Calculated properties

Formula; System; Theory; Remark; Energy change on adsorption of the intact molecule (negative if bound) [eV]
hydroxylated monoclinic ZrO2(-111), with 4.5 bridging OH per nm²; (1-ethyl-1,4-cyclohexadiene)(ethylbenzene)ruthenium adsorbed, 1.33 nm² cell; r2SCAN+rVV10; not checked against measurements; -1.13